PBEsol predicts that TiSnSi2O8 (Pm) (remark: doubtful: it includes the strain energy of another functional's geometry) has an energy of mixing from SnSiO4 and TiSiO4 in the Pmn21 structure of 10.40 meV/atom.